crystal	symmetry	system	functional	result
intermetallic CoCu2	-	(0001) film, thickness ≈ 13 Å, indexed as {111} in the underlying cubic cell, Ag substituted for the outermost Cu	DFT-LDA	magnetic moment 0.54 μB per atom
ordered Cd0.6Zn0.4O	R-3m	neutral point defect Cd_{Zn}, relative to the pure elements, supercell of 30 atoms	MACE-MPA-0 (machine-learned potential)	formation energy 0.58 eV